DFT results

Crystal	Space group	Method	Remark	Result
VSSe	P3m1	AM05	doubtful	net magnetic moment μ 0.00 μ_B/atom
MnNiSeTe	P3m1	LDA	-	DOS within ~0.2 eV of EF 0.588 states/eV per atom; Fermi-surface average of vF 3.880 10⁵ m/s; spin polarisation of the electronic states near the Fermi level 18.20 %; maximum spin magnetic moment on a single atom 3.448 μ_B